{"formula": "oxygen vacancy with 2 nearby Hf replaced by 2 Y, near the interface of monoclinic HfO2(001) with amorphous SiO2", "case": "within monoclinic HfO2, 0.2 Å away from interface no. 1", "xc": "HISS", "remark": "one site in one model; the defect moves or rebonds away from this site; involves a charge at which the stack's own anions bond to each other; the same calculation in HSE06 missed its lab check", "transition level above valence band of monoclinic HfO2 (+2/0) [eV]": 1.13}